Relaxed structures from a DFT study of Mn on In's site at the P core of the 30° Shockley partial in InP (F-43m)

They can include metastable forms and reference structures, such as a clean host or a free molecule. Learned potentials proposed many of the starting structures, and made any amorphous part.

The defect in the dipole's cell (In287MnP288, charge -1, net moment 5 μB), relaxed in r2SCAN:
576
Lattice="22.3452 -20.4671 0.9988 21.172 20.4671 -0.9253 0 0 16.707" pbc="T T T"
P 13.006 9.785 -0.41
In 27.548 7.219 -0.255
P 27.514 9.775 -0.255
In 15.433 10.627 -0.279
In 29.909 10.647 -0.339
P 15.467 13.191 -0.25
P 17.889 6.379 -0.233
P 25.142 6.372 -0.197
In 20.306 7.221 -0.195
P 20.283 9.778 -0.208
In 22.696 10.626 -0.203
P 22.701 13.183 -0.161
In 17.892 14.041 -0.171
In 25.108 14.037 -0.196
In 25.214 3.817 -0.137
P 17.968 16.599 -0.076
P 25.135 16.591 -0.109
In 20.392 17.469 -0.054
In 15.784 0.411 0.025
In 22.932 0.412 0.02
In 27.995 -2.98 0.233
In 13.549 -2.993 0.299
P 30.53 -7.229 0.389
P 32.976 -3.741 0.367
In 11.176 -6.548 0.487
In 32.95 -6.322 0.482
P 11.23 -4.04 0.5
P 8.739 -7.281 0.625
In 6.354 -3.002 0.743
In 35.418 -2.928 0.849
P 6.397 -0.442 0.882
In 4.069 0.469 0.999
P 42.965 -0.439 1.103
In 40.571 0.424 1.17
P 4.412 3.005 1.248
P 35.622 -0.396 1.282
In 6.872 3.826 1.3
P 6.925 6.386 1.42
In 35.926 3.888 1.519
P 35.969 6.439 1.56
In 9.368 7.194 1.605
P 9.975 -0.637 1.657
P 11.889 2.913 1.704
P 33.521 3.127 1.69
In 31.145 7.289 1.704
P 31.13 9.834 1.733
In 11.796 10.669 1.659
In 14.294 3.814 1.826
P 14.242 6.377 1.755
P 28.762 6.386 1.827
In 16.663 7.222 1.845
P 16.653 9.783 1.821
In 26.311 10.626 1.841
P 19.175 2.974 1.945
In 28.824 3.825 1.887
P 21.521 6.374 1.9
In 23.932 7.22 1.892
P 23.903 9.777 1.883
In 19.073 10.63 1.879
P 19.093 13.189 1.92
P 26.306 13.181 1.879
In 21.508 14.044 1.937
P 31.265 -0.453 1.978
P 26.425 2.969 1.955
In 21.586 3.817 1.964
P 21.57 16.602 2.032
In 23.982 17.47 2.004
P 24.172 -0.442 2.106
In 12.266 0.393 2.1
In 19.328 0.423 2.125
In 26.571 0.414 2.069
P 16.931 -0.428 2.17
P 19.531 -17.482 2.299
In 21.939 -16.619 2.251
P 22.007 -14.061 2.336
In 24.425 -13.212 2.341
In 21.992 -6.391 2.338
P 21.926 -3.837 2.26
In 17.093 -2.977 2.299
In 24.338 -2.993 2.268
In 33.511 0.66 2.332
In 17.2 -13.19 2.399
P 24.446 -10.652 2.372
P 17.2 -10.637 2.427
In 19.609 -9.792 2.376
In 26.868 -9.809 2.415
P 19.581 -7.237 2.358
P 26.857 -7.249 2.383
In 14.75 -6.398 2.449
P 14.704 -3.847 2.408
P 29.233 -3.839 2.354
In 31.653 -2.951 2.392
In 29.279 -6.397 2.458
In 9.965 -3.097 2.484
P 31.729 -10.692 2.557
In 12.374 -9.813 2.569
P 12.355 -7.266 2.611
P 34.164 -7.22 2.597
In 7.534 -6.434 2.721
In 36.599 -6.401 2.826
P 7.561 -3.887 2.783
In 7.839 0.419 2.813
P 36.66 -3.841 2.919
In 39.108 -3.009 3.019
P 2.977 -0.438 3.106
P 39.372 -0.459 3.24
In 0.59 0.435 3.165
In 36.982 0.375 3.352
P 8.136 2.926 3.38
P 37.099 2.96 3.572
In 10.6 3.715 3.731
P 10.585 6.304 3.722
In 34.773 7.271 3.666
In 32.378 3.986 3.806
P 32.344 6.515 3.796
In 13.001 7.207 3.826
P 13.006 9.784 3.768
In 29.926 10.66 3.834
P 17.885 6.372 3.947
In 27.555 7.236 3.917
P 27.524 9.792 3.92
In 15.431 10.634 3.899
P 15.457 13.199 3.928
P 15.522 2.968 3.96
P 30.034 2.968 3.963
In 17.946 3.812 4.021
In 25.213 3.821 4.035
P 25.15 6.378 3.977
In 20.304 7.219 3.984
P 20.286 9.779 3.968
In 22.7 10.632 3.975
P 22.716 13.192 4.015
In 17.882 14.04 4.01
In 25.127 14.052 3.981
In 30.121 0.388 4.104
P 22.811 2.97 4.059
P 17.946 16.599 4.114
P 25.193 16.614 4.065
In 20.368 17.464 4.129
P 27.73 -0.452 4.195
P 20.575 -0.437 4.2
In 15.656 0.42 4.229
In 22.968 0.417 4.185
P 23.133 -17.473 4.338
In 25.556 -16.613 4.341
In 20.715 -2.988 4.344
In 18.319 -16.627 4.397
P 25.631 -14.055 4.434
In 20.797 -13.208 4.43
P 23.207 -7.243 4.435
In 18.375 -6.392 4.45
P 18.316 -3.84 4.379
P 25.563 -3.847 4.376
In 27.982 -2.995 4.417
P 13.219 -0.433 4.358
P 18.389 -14.064 4.475
In 28.059 -13.212 4.498
P 20.812 -10.648 4.463
P 28.093 -10.648 4.515
In 16.001 -9.796 4.528
In 23.227 -9.8 4.456
P 15.973 -7.247 4.52
In 25.627 -6.403 4.46
P 32.991 -3.73 4.541
In 13.478 -2.979 4.475
P 13.601 -10.654 4.624
In 30.523 -9.801 4.624
P 30.534 -7.225 4.565
In 11.117 -6.354 4.676
In 32.954 -6.315 4.656
P 11.059 -3.767 4.696
P 8.734 -7.255 4.801
In 6.439 -2.998 4.912
In 35.458 -2.969 5.019
P 6.739 -0.438 5.007
In 4.299 0.427 5.142
In 33.592 0.654 5.131
P 42.885 -0.443 5.295
In 40.496 0.428 5.374
P 4.448 2.983 5.414
P 35.84 -0.47 5.484
In 6.891 3.814 5.463
P 6.935 6.378 5.584
In 35.953 3.895 5.678
P 35.977 6.444 5.743
In 9.369 7.201 5.781
In 11.796 10.672 5.836
P 11.84 2.887 5.922
P 33.565 3.105 5.863
P 14.229 6.358 5.94
In 31.139 7.299 5.902
P 31.128 9.841 5.915
In 14.272 3.789 6.026
In 28.812 3.831 6.03
P 28.756 6.391 6
In 16.655 7.213 6.022
P 16.649 9.776 5.994
In 26.311 10.622 6.018
P 19.188 2.975 6.122
P 26.416 2.97 6.129
In 21.598 3.819 6.14
P 21.526 6.375 6.076
In 23.937 7.22 6.066
P 23.903 9.776 6.059
In 19.071 10.624 6.054
P 19.096 13.184 6.092
P 26.301 13.176 6.062
In 21.511 14.044 6.109
P 31.468 -0.382 6.18
P 21.577 16.603 6.196
In 23.988 17.479 6.162
P 16.967 -0.436 6.278
P 24.146 -0.446 6.298
In 19.359 0.423 6.265
In 26.536 0.415 6.269
In 21.925 -16.616 6.431
P 21.923 -3.838 6.448
P 19.514 -17.48 6.477
P 22.001 -14.057 6.514
In 24.417 -13.2 6.519
P 24.447 -10.642 6.548
P 19.58 -7.236 6.544
In 21.991 -6.393 6.52
P 14.708 -3.856 6.537
P 29.259 -3.816 6.527
In 17.099 -2.987 6.455
In 24.335 -2.995 6.45
In 17.207 -13.187 6.577
P 17.202 -10.634 6.615
In 19.61 -9.791 6.558
In 26.871 -9.798 6.595
P 26.866 -7.237 6.56
In 14.758 -6.407 6.608
In 29.291 -6.379 6.633
In 31.682 -2.907 6.567
In 12.112 0.401 6.558
P 31.73 -10.688 6.732
In 12.375 -9.821 6.706
P 12.36 -7.274 6.704
P 34.162 -7.219 6.774
In 7.53 -6.447 6.91
In 9.933 -3.098 6.926
In 36.596 -6.402 7.016
P 7.532 -3.902 7.005
P 36.648 -3.844 7.127
In 39.088 -2.994 7.209
P 3.01 -0.426 7.197
In 7.689 0.446 7.24
In 0.614 0.436 7.282
P 39.313 -0.442 7.463
In 36.921 0.452 7.605
P 8.095 2.967 7.582
P 9.94 -0.626 7.75
P 37.099 3.008 7.762
In 34.761 7.285 7.843
P 10.576 6.321 7.902
P 13.006 9.789 7.944
In 10.572 3.737 7.951
In 32.364 3.905 7.954
P 32.352 6.459 7.963
In 12.997 7.213 8.008
In 29.91 10.646 8.016
P 15.553 2.974 8.138
P 29.998 3 8.128
P 17.894 6.387 8.123
In 27.549 7.219 8.098
P 20.285 9.782 8.146
P 27.514 9.776 8.099
In 15.435 10.629 8.076
P 15.468 13.192 8.104
In 30.176 0.452 8.211
P 22.809 2.967 8.242
In 17.963 3.832 8.194
In 25.215 3.817 8.217
P 25.143 6.373 8.157
In 20.311 7.225 8.16
In 22.699 10.628 8.152
P 22.702 13.185 8.193
In 17.892 14.041 8.183
In 25.109 14.038 8.16
P 25.136 16.593 8.244
P 27.782 -0.435 8.342
P 17.968 16.6 8.278
In 20.392 17.469 8.301
P 20.533 -0.431 8.392
In 15.858 0.438 8.387
In 22.936 0.413 8.374
P 23.141 -17.474 8.503
In 25.566 -16.615 8.501
In 20.698 -2.983 8.523
P 13.52 -0.476 8.494
In 18.33 -16.618 8.583
P 25.633 -14.057 8.6
In 20.801 -13.205 8.611
P 20.819 -10.646 8.641
In 23.232 -9.797 8.636
P 23.215 -7.24 8.612
In 18.36 -6.386 8.63
In 25.634 -6.395 8.636
P 18.293 -3.831 8.561
P 25.576 -3.838 8.551
In 27.995 -2.98 8.586
P 18.393 -14.058 8.655
In 28.064 -13.224 8.668
P 28.093 -10.656 8.689
In 15.984 -9.789 8.708
P 15.952 -7.233 8.706
P 30.53 -7.227 8.742
P 32.976 -3.74 8.721
In 13.554 -3.029 8.654
P 13.574 -10.626 8.805
In 30.52 -9.802 8.801
In 11.18 -6.56 8.845
In 32.95 -6.321 8.835
P 11.23 -4.047 8.86
P 8.74 -7.281 8.979
In 6.355 -3.002 9.101
In 35.418 -2.928 9.203
P 6.404 -0.44 9.24
In 4.07 0.469 9.355
P 42.965 -0.439 9.458
In 40.571 0.424 9.524
P 35.622 -0.396 9.635
P 4.413 3.005 9.601
In 6.871 3.83 9.667
P 6.925 6.39 9.773
In 35.926 3.888 9.873
P 35.969 6.439 9.914
P 9.994 -0.632 9.993
P 33.521 3.128 10.044
In 9.365 7.205 9.967
In 11.796 10.672 10.015
P 11.89 2.912 10.075
P 14.242 6.38 10.113
In 31.146 7.29 10.059
P 31.131 9.836 10.088
In 14.297 3.817 10.197
In 28.825 3.826 10.241
P 28.762 6.387 10.181
In 16.665 7.224 10.202
In 23.935 7.223 10.246
P 16.654 9.785 10.175
P 23.905 9.78 10.237
In 19.074 10.631 10.234
In 26.313 10.629 10.195
P 26.309 13.184 10.233
P 31.265 -0.452 10.331
P 19.18 2.976 10.305
P 26.426 2.969 10.309
In 21.591 3.82 10.32
P 21.524 6.376 10.255
P 19.095 13.19 10.274
In 21.509 14.045 10.291
In 26.572 0.414 10.423
P 21.571 16.603 10.386
In 23.984 17.471 10.36
P 16.943 -0.422 10.541
P 24.172 -0.441 10.461
In 12.277 0.398 10.533
In 19.339 0.426 10.486
In 21.938 -16.619 10.605
P 21.926 -3.836 10.616
In 24.339 -2.993 10.622
P 19.531 -17.482 10.653
P 22.007 -14.061 10.69
In 24.424 -13.211 10.696
P 24.446 -10.651 10.725
In 19.609 -9.791 10.731
P 19.582 -7.236 10.713
P 26.857 -7.248 10.737
In 21.993 -6.391 10.693
P 29.233 -3.838 10.708
In 17.094 -2.974 10.653
In 31.653 -2.95 10.746
In 33.511 0.661 10.685
In 17.2 -13.19 10.753
P 17.201 -10.637 10.783
In 26.868 -9.808 10.77
In 14.749 -6.389 10.808
In 29.279 -6.396 10.811
P 14.702 -3.836 10.776
In 9.974 -3.092 10.849
P 31.728 -10.683 10.91
In 12.375 -9.81 10.926
P 12.355 -7.261 10.973
P 34.164 -7.218 10.951
In 7.538 -6.43 11.077
P 7.567 -3.881 11.137
In 36.599 -6.4 11.18
In 7.845 0.435 11.17
P 36.66 -3.84 11.273
In 39.108 -3.009 11.373
P 2.982 -0.437 11.463
In 0.594 0.435 11.519
P 39.372 -0.459 11.594
In 36.982 0.375 11.706
P 8.153 2.937 11.731
P 37.099 2.96 11.925
In 34.774 7.272 12.02
In 10.629 3.721 12.135
P 10.585 6.311 12.071
P 32.344 6.515 12.15
P 13.007 9.787 12.122
In 32.379 3.987 12.16
In 13 7.209 12.187
In 29.928 10.667 12.189
P 15.52 2.968 12.321
P 30.034 2.968 12.317
P 17.886 6.373 12.302
P 25.152 6.38 12.332
In 20.303 7.22 12.338
In 27.556 7.239 12.271
P 20.287 9.78 12.322
P 27.527 9.795 12.274
In 15.431 10.635 12.254
In 22.701 10.633 12.329
P 15.457 13.2 12.282
In 25.129 14.054 12.336
P 22.813 2.971 12.415
In 17.938 3.812 12.378
In 25.215 3.822 12.39
P 22.719 13.193 12.369
In 17.883 14.041 12.364
P 25.199 16.615 12.419
P 27.731 -0.452 12.549
In 22.969 0.418 12.541
In 30.121 0.388 12.458
P 17.947 16.599 12.468
In 20.369 17.464 12.482
P 20.577 -0.436 12.561
In 15.618 0.413 12.587
P 23.133 -17.473 12.691
In 25.556 -16.614 12.697
P 18.313 -3.837 12.734
P 25.563 -3.846 12.73
In 20.713 -2.987 12.699
In 18.319 -16.627 12.751
P 18.389 -14.064 12.828
P 25.632 -14.055 12.788
In 20.797 -13.208 12.784
P 20.813 -10.648 12.817
In 23.228 -9.8 12.81
P 23.207 -7.242 12.789
In 18.374 -6.389 12.804
In 25.627 -6.402 12.815
In 27.982 -2.995 12.771
In 13.473 -2.912 12.835
P 13.187 -0.376 12.793
In 28.061 -13.213 12.857
P 28.093 -10.648 12.87
In 16 -9.793 12.882
P 15.973 -7.244 12.876
P 30.534 -7.223 12.919
P 32.991 -3.729 12.895
P 13.601 -10.653 12.979
In 30.522 -9.798 12.981
In 11.118 -6.33 13.035
In 32.954 -6.314 13.011
P 11.064 -3.745 13.062
P 8.739 -7.249 13.156
In 6.446 -2.994 13.27
In 35.458 -2.968 13.373
P 6.752 -0.437 13.363
In 4.31 0.428 13.498
In 33.592 0.654 13.485
P 42.886 -0.443 13.648
In 40.497 0.428 13.727
P 35.84 -0.469 13.838
P 4.45 2.983 13.766
In 6.897 3.804 13.82
P 6.939 6.373 13.937
In 35.953 3.895 14.031
P 35.977 6.444 14.096
In 9.374 7.199 14.136
P 11.83 2.781 14.246
P 33.565 3.105 14.217
In 11.796 10.672 14.19
P 14.225 6.341 14.291
In 31.139 7.3 14.256
P 16.648 9.771 14.348
P 31.128 9.843 14.269
In 14.211 3.76 14.373
In 28.812 3.832 14.384
P 21.525 6.375 14.43
P 28.757 6.391 14.354
In 16.645 7.205 14.376
In 23.936 7.22 14.419
P 23.904 9.777 14.413
In 19.068 10.622 14.408
In 26.312 10.625 14.371
P 19.096 13.183 14.445
P 26.306 13.179 14.415
P 31.468 -0.382 14.533
P 19.185 2.974 14.476
P 26.416 2.97 14.483
In 21.593 3.818 14.495
In 21.511 14.043 14.462
P 21.578 16.602 14.549
In 23.99 17.478 14.515
P 16.954 -0.432 14.633
In 19.342 0.422 14.62
In 26.536 0.415 14.623
P 24.146 -0.445 14.653
P 19.514 -17.48 14.83
In 21.925 -16.616 14.784
P 21.922 -3.838 14.802
In 17.086 -2.98 14.807
In 24.334 -2.995 14.804
P 22.002 -14.057 14.867
In 17.207 -13.187 14.93
In 24.418 -13.201 14.873
P 24.447 -10.642 14.901
In 19.61 -9.79 14.911
In 26.871 -9.799 14.949
P 19.579 -7.235 14.897
P 26.867 -7.237 14.914
In 21.99 -6.392 14.874
P 14.697 -3.846 14.887
P 29.259 -3.816 14.882
In 31.682 -2.907 14.921
Mn 12.059 0.388 14.905
P 17.202 -10.634 14.967
In 14.753 -6.392 14.959
In 29.291 -6.379 14.988
P 31.73 -10.688 15.086
In 12.374 -9.815 15.059
P 12.358 -7.27 15.057
P 34.162 -7.218 15.128
In 7.535 -6.435 15.264
In 9.936 -3.03 15.293
In 36.596 -6.402 15.37
P 7.545 -3.892 15.36
P 36.648 -3.844 15.48
P 3.01 -0.426 15.547
In 39.088 -2.994 15.562
In 0.616 0.436 15.634
In 7.729 0.418 15.604
P 39.313 -0.442 15.816
P 8.095 2.954 15.934
In 36.921 0.452 15.959
P 10.005 -0.571 16.12
P 37.1 3.008 16.116
In 10.589 3.706 16.241
In 34.761 7.284 16.196
In 32.364 3.905 16.307
P 10.578 6.303 16.251
P 32.352 6.458 16.316
In 12.993 7.207 16.352
P 15.538 2.96 16.477
P 29.999 3 16.482
In 17.942 3.822 16.542
In 30.176 0.452 16.564
P 22.808 2.966 16.595
P 13.443 -0.473 16.746
P 20.53 -0.432 16.742
P 27.783 -0.435 16.695
P 23.141 -17.474 16.856
In 18.33 -16.618 16.937
In 25.567 -16.616 16.853
P 18.288 -3.83 16.911
P 25.576 -3.839 16.904
In 20.693 -2.984 16.875
P 18.393 -14.058 17.008
P 25.635 -14.058 16.953
In 20.801 -13.205 16.964
In 28.068 -13.227 17.018
P 28.094 -10.659 17.043
P 20.819 -10.646 16.994
In 23.232 -9.798 16.989
P 23.215 -7.24 16.965
In 18.358 -6.384 16.982
In 25.633 -6.395 16.99
In 15.983 -9.788 17.059
P 15.951 -7.234 17.053
P 13.574 -10.627 17.155
In 30.521 -9.805 17.155
